At the r²SCAN+rVV10 level, MnP-type PtGe in Pnma shows a DOS within ~0.2 eV of E_F of 0.246 states/eV per atom.